Computed values

Formula  Space group  Case  Theory  Net moment [μB/atom]  experiment
Au6NiRb4Si2  R-3m  -  PBE  0.00  -
Ni  Fm-3m  -  r²SCAN  0.69  saturation moment per atom 0.606 μB (extrapolated to 0 K)
VBiCs4Cl12  R-3m  -  r²SCAN  0.03  -
V2TiTaO8  Cm  biaxial ε∥ = -3%, (001) plane  PBEsol  0.25  -